| Formula | Space group | System | Functional | Remark | Result |
|---|---|---|---|---|---|
| clean TiN (100) facet | - | reaction [C2H3O2]* + MoO2Cl2 → Cl* + [C2H3O2]MoO2Cl* at a full inhibitor layer of acetic acid (bound by AcOH → C2H3O2* + ½ H2; 5.6 per nm²), 1.78 nm² supercell | r²SCAN+rVV10 | not checked against measurements; in the adsorbed product the ligand only bridges to the surface | energy of the adsorbed products relative to the separated reactants -0.16 eV |
| 3C-SiC | F4̄3m | Si-site Li, neutral charge state, spin moment 3 μ_B, defect density 1×10²⁰ cm⁻³ | HSE06 (partly with r²SCAN force constants) + T-matrix and Boltzmann transport | the same calculation in r2SCAN missed its lab check; leaves out scattering by the defect's spin or reorientation; may not be converged in the phonon mesh; the change in the bonds probably reaches beyond the atoms calculated; from a small supercell, whose images affect the defect strongly | phonon thermal conductivity at room temperature with mean free paths limited to 20 nm by boundary scattering 29.1 W/mK; phonon thermal conductivity at room temperature with mean free paths limited to 100 nm by boundary scattering 61.7 W/mK; phonon thermal conductivity at room temperature with mean free paths limited to 1000 nm by boundary scattering 108 W/mK |
| gaseous InH2Et⁺ | - | doublet, cation of: ethyldihydridoindium | ωB97X-D3(BJ) | - | distance between the central In atom and a coordinating H atom 1.669 Å; distance between the central In atom and a coordinating C atom 2.497 Å; θ_C-In-H 99 deg; angle subtended at In by two H atoms 162 deg |
| free-standing (001)-cut membrane of rutile-structured TiO₂ (P42/mnm) comprising 10 cationic layers | - | adsorbate-free | one-shot HSE06 on r²SCAN+rVV10 orbitals and geometries | not checked against measurements; one-shot gaps come out too wide in this compound; the k-mesh can miss a band edge | electron affinity measured from the bulk E_C to the mean of the two surface vacuum levels 2.83 eV |
| CH₃-terminated amorphous SiO₂ (4.1 Si-CH₃ nm⁻²) | - | Zr atom (in a molecule with no bond to the surface; bonded to 4 N) of intact adsorbed Zr(NEtMe)4, adsorbate coverage of 0.69 per nm² | r²SCAN ΔSCF on r²SCAN+rVV10 geometries | its lab check passed, but had no case like this; one small patch, and a learned potential made the glass; its calibration, in a metal, may not carry over; less sure for a transition metal in a compound | Zr 3d5/2 binding energy (referenced to the vacuum level of the adsorbate-free surface, calibrated to one measured line) 184.51 eV |
| single Ag-for-Ni substitution (site depth 3.8 Å) in Ni-terminated δ-Ni₂Si(100) | - | indexed with b < a < c | rev-vdW-DF2 | this method missed its lab check on pure metals; the clean slab may be magnetic | Ag_Ni defect formation energy (μ_Ag from solid Ag, μ_Ni from ferromagnetic bulk Ni) 1.94 eV |
| aqueous cleavage of the Si-N bond of Si(NH2)2F-NHSiH3 (a cluster model of silicon nitride) by acetic acid | - | plus 3 explicit H2O, etchant conc. 1 M, proceeding associatively | ωB97M-V/SMD//B3LYP-D4 | this method missed its lab check | electronic energy of adduct INT3 minus the sum of the electronic energies of the isolated reactants -118.0 kJ/mol; electronic energy of the fourth transition state relative to the separated reactants (Si-O forms) -94.6 kJ/mol; E_rel of intermediate 4 (adduct, electronic energy, zero at isolated reactants) -129.3 kJ/mol; electronic energy of the fifth transition state relative to the separated reactants (H transfer) -88.0 kJ/mol; electronic energy of INT5 (adduct) relative to the isolated reactants -88.6 kJ/mol; electronic energy of the sixth transition state relative to the separated reactants (H transfer) -79.3 kJ/mol |
| SiHBr₃ adsorbed on C54-TiSi₂(111) with Si termination | - | - | detailed balance with unit sticking on r²SCAN+rVV10//rev-vdW-DF2 | the same calculation in rev-vdW-DF2 missed its lab check on binding energies; some starts fell apart, so it may be short-lived | base-10 logarithm of the desorption rate constant in s⁻¹ at 200 °C 12.5; base-10 logarithm of the desorption rate constant in s⁻¹ at 300 °C 13.1; base-10 logarithm of the desorption rate constant in s⁻¹ at 400 °C 13.6 |
| InGaZnO₄ in the amorphous state | - | O atom (bonded to 3 In and 1 Ga; 2.65 Å from the defect) at an O vacancy holding one H (charge +1; as H on metal; the missing O was bonded to 2 In and 1 Zn; nearest metals In at 2.0 Å, In at 2.2 Å, Zn at 2.6 Å, Ga at 3.4 Å and Ga at 3.6 Å) | LAK on r²SCAN geometries | such values missed their lab check; a learned potential made the glass; includes a lasting rearrangement of the glass | ¹⁷O quadrupolar coupling constant C_Q -1.95 MHz |
| the gas-phase dissociative ionization e⁻ + NbF5(AsH3) → NbF4(AsH3)⁺ + F + 2 e⁻ | - | - | r²SCAN-D4//ωB97X-D3(BJ) | not checked against measurements | E_th (thermochemical, 0 K) 12.68 eV |
| amorphous InGaZnO_x (In/Ga/Zn molar ratio 1/1/4) | - | O atom (bonded to 1 In, 1 Ga and 1 Zn at 1.86 to 2.09 Å), pristine, quenched model 2 | r2SCAN | such values missed their lab check; a learned potential made the glass | ¹⁷O quadrupolar coupling constant C_Q -3.86 MHz; asymmetry parameter of the nuclear quadrupole interaction 0.79 |
| gas-phase dissociation GaMe3(C2H4)⁻ → GaMe2(C2H4) + CH3⁻ | - | - | ωB97M-V//ωB97X-D3(BJ) | not checked against measurements | 0 K dissociation energy 3.05 eV |
| wurtzite GaN with Gd on 16.7% of the cation sites | - | (0001) film at +3% biaxial strain, one quasi-random Ga40Gd8N48 cell, single domain | r2SCAN | not checked against measurements | piezoelectric tensor element e33 1.65 C m⁻²; piezoelectric tensor element e31 -0.29 C m⁻²; piezoelectric tensor element e15 -0.13 C m⁻²; e31,f piezoelectric coefficient of a substrate-clamped film -0.91 C m⁻² |
| P-doped wurtzite Al₀.₇₅Sc₀.₂₅N (2.08% anion substitution) | - | fully relaxed, single Al₃₆Sc₁₂PN₄₇ SQS, single domain | r²SCAN+rVV10 | - | clamped-ion e33 -0.48 C m⁻²; ionic contribution to the piezoelectric coefficient e33 2.68 C m⁻²; elastic stiffness coefficient C33, clamped-ion contribution 385 GPa |
| aluminum nitride (AlN) | - | nitrogen–aluminum divacancy, charge -1, spin 1/2, about Cs symmetry, nucleus: Al with 4 N at 1.88 to 1.90 Å, 3.02 Å from the atom with the most spin, mean of 2 alike | HSE06 | the isotropic part lacks core polarization | principal ²⁷Al hyperfine coupling of smallest magnitude 5.45 MHz; ²⁷Al principal hyperfine constant A_ii (middle in magnitude) 5.55 MHz; largest-magnitude principal value of the ²⁷Al hyperfine tensor 6.90 MHz |
| zinc oxide (ZnO) | - | complex formed by a Zn vacancy and Zn-site Cu, charge -1, spin 1, about Cs symmetry, nucleus: O with 1 Cu at 1.91 Å and 3 Zn at 2.01 to 2.03 Å, 1.91 Å from the atom with the most spin, mean of 2 alike | HSE06 | - | principal component of A(¹⁷O) with the smallest absolute value -7.72 MHz; ¹⁷O principal hyperfine coupling constant (middle by magnitude) -10.7 MHz; ¹⁷O HFC principal value A_ii (greatest in magnitude) -60.5 MHz; core-polarization contribution to the ¹⁷O isotropic hyperfine coupling constant 15.3 MHz |
| clean (110) facet of W | - | AlCl3 adsorbed on a full inhibitor layer of aniline (bound by aniline → C6H6N* + ½ H2; 2.0 per nm²), 1.48 nm² supercell | transition-state theory on rev-vdW-DF2//r²SCAN+rVV10 | not checked against measurements; with estimated vibrations | activation energy for molecular desorption from the Arrhenius equation at 250 °C 2.41 eV; log10 of the first-order rate constant for molecular desorption in s⁻¹ at 150 °C -12.0; log10 of the first-order rate constant for molecular desorption in s⁻¹ at 250 °C -6.5; log10 of the first-order rate constant for molecular desorption in s⁻¹ at 350 °C -2.8 |
| tetragonal HfO₂ | - | Hf-site Sc | HSE06 | less sure for a partly filled d or f shell; the host's gap may be too narrow; not checked against measurements | (1+/1−) level relative to the valence band maximum 1.46 eV; (1+/1−) level's depth below the conduction band minimum 4.85 eV |
| the reaction CCCCC* → CCCC* + C* on Si-terminated CoSi2(111) | - | - | optB88-vdW//rev-vdW-DF2 | the same calculation in rev-vdW-DF2 missed its lab check; the surface itself rearranges; the barrier may be far too high, as the path may not begin at the reactant's lowest pose | barrier height from the adsorbed reactant to the transition state 1.54 eV |
| magnesium oxide (MgO) | - | Mg-site Al | HSE06 + a hydrogenic model with r²SCAN's band mass | the host's gap may be too narrow; this method missed its lab check | (1+/0) level relative to the valence band maximum 6.49 eV; (1+/0) level's depth below the conduction band minimum 0.05 eV |
| a free-standing (112) film of 8 cation layers cut from tetragonal (P42/nmc) ZrO2 | - | indexed on a 3.6 × 3.6 × 5.2 Å cell, 2×1 cell, bare | one-shot HSE06 on r²SCAN+rVV10 orbitals and geometries | this method missed its lab check; it may have no barrier to the lower form; only metastable; the k-mesh can miss a band edge | E_vac − E_VBM(bulk) averaged over both surfaces 7.80 eV |
| reaction Mo(N(CH3)2)3(NH2)* → Mo(HN(CH3)2)(N(CH3)2)2(NH)* on Mo/N-terminated β-Mo2N(001) | - | - | rev-vdW-DF2 | this method missed its lab check | barrier height from the adsorbed reactant to the transition state 1.46 eV |
| an isolated pair of neutral Sc and Cu atoms | - | lowest electronic state found, spin-unrestricted | scalar-relativistic MP2 | unlike r2SCAN's | number of excess majority-spin electrons at a distance of 1.8 Å 0.00; number of excess majority-spin electrons at a distance of 2 Å 0.00; number of excess majority-spin electrons at a distance of 2.2 Å 0.00 |
| dissociative electron ionisation of an isolated Ge(SiH₃)₂ molecule into Ge(SiH₃)⁺, neutral SiH₃ and 2 outgoing electrons | - | - | ωB97M-V//ωB97X-D3(BJ) | not checked against measurements | E_th (thermochemical, 0 K) 9.94 eV |
| cyclo[C(CH(CH3)2)CH2CH2C(CH3)CHCH] adsorbed on Ru(10-11) | - | - | rev-vdW-DF2 | some starts fell apart, so it may be short-lived | ΔE_ZPE,ads -0.15 eV; net atoms-in-molecules (AIM) charge of the adsorbate -0.32 e; ΔWF on adsorption, 1.59 nm² per adsorbate -0.93 eV; highest unscaled harmonic adsorbate frequency ω_max 3017 cm^-1 |
| zinc blende Ge₀.₅Si₀.₅ | F4̄3m | chemically ordered configuration | r²SCAN + 3- and 4-phonon and isotope scattering | not checked against measurements; the real, disordered material conducts heat much less well | average scattering rate τ⁻¹ of 0.5 THz phonons at room temperature 0.83 ns⁻¹; average scattering rate τ⁻¹ of 1 THz phonons at room temperature 1.7 ns⁻¹; average scattering rate τ⁻¹ of 1.5 THz phonons at room temperature 2.9 ns⁻¹; average scattering rate τ⁻¹ of 2 THz phonons at room temperature 4.0 ns⁻¹; average scattering rate τ⁻¹ of 3 THz phonons at room temperature 23 ns⁻¹; average scattering rate τ⁻¹ of 4 THz phonons at room temperature 33 ns⁻¹ |
| oxygen interstitial defect in amorphous In-Ga-Zn oxide of metal composition In:Ga:Zn = 4:1:1 | - | site relaxing to a peroxide at q = 0, d(O–In) = 2.15, 2.37 Å on the first O and 2.15, 2.28, 2.38 Å on the second | HSE06 | a learned potential made the glass; not checked against measurements, and a related check on crystals missed; one site in one model | (0/2−) level relative to the valence band maximum 1.76 eV |
| oxygen interstitial defect in amorphous In-Ga-Zn oxide of metal composition In:Ga:Zn = 2:3:1 | - | at a site where it rests at charge 0 as a peroxide ion, with O bonded to Ga at 1.93 Å, In at 2.18 Å, In at 2.41 Å, and O bonded to Ga at 2.04 Å, Ga at 2.25 Å | HISS | a learned potential made the glass; not checked against measurements, and a related check on crystals missed; a single hole may be bound too weakly; one site in one model | correlation energy U -0.68 eV |
| Al2O3 on 4H-SiC(0001) | - | O atom (bonded to 4 Al at 1.89 to 2.02 Å; 2.8 Å into the amorphous Al2O3 from the interface at the Si face (0001) of 4H-SiC) in a stack | PBEsol ΔSCF on HSE06 geometries | atoms' shifts narrowly missed their lab check; one small model of the interface | ΔBE(O 1s) vs. the amorphous Al₂O₃ interior mean -0.15 eV; initial-state shift ΔE_B of the O 1s level relative to its mean in the interior of the amorphous Al₂O₃ 0.19 eV; final-state term of ΔE_B(O 1s) relative to the mean line inside the a-Al₂O₃ -0.34 eV |
| substrate-free Hf₀.₅Zr₀.₅O₂ film 6 cation layers thick, cut parallel to the (110) plane of the tetragonal P42/nmc crystal | - | indices in the a, b, c = 3.6, 3.6, 5.2 Å setting, Hf/Zr alternating plane by plane, after adsorption of 1 NH₃ per side per 26 Å² cell | one-shot HSE06 on r²SCAN+rVV10 orbitals and geometries | this method missed its lab check; it may have no barrier to the lower form; sensitive to the arrangement of H; only metastable; the k-mesh can miss a band edge | E_vac − E_VBM(bulk) averaged over both surfaces 7.42 eV |
| alpha-Al2O3 | R-3c | Y on Al's site, in its lowest form at each charge | DD-r²SCAN | not checked against measurements | relaxation volume ΔV_rel of the 0 charge state 13.0 Å^3; biaxial strain coefficient of the formation energy, (001) plane, tensile strain positive, charge state q = 0 -464 meV/%; strain coefficient of the formation energy for uniaxial stress along [100], tension positive, charge state q = 0 -164 meV/% |
| HfSiO₄ | I4₁/amd | complex formed by H in an interstitial position and an O vacancy, lowest-energy structure taken separately for each charge | HSE06 | not checked against measurements | variation in defect formation energy with Fermi level at the top of the valence band, charge state -1, isotropic volume change of -1.5% -40 meV; variation in defect formation energy with Fermi level at the top of the valence band, charge state -1, isotropic volume change of +1.5% 19 meV; change in defect formation energy at -2% biaxial strain in the (001) plane for charge state -1, with the Fermi level at the VBM -246 meV; change in defect formation energy at +2% biaxial strain in the (001) plane for charge state -1, with the Fermi level at the VBM 85 meV; formation energy at -1% strain under [100] uniaxial stress relative to the unstrained crystal, charge state -1, energetically most favourable orientation, Fermi level at the valence band maximum -104 meV; formation energy at +1% strain under [100] uniaxial stress relative to the unstrained crystal, charge state -1, energetically most favourable orientation, Fermi level at the valence band maximum -22 meV |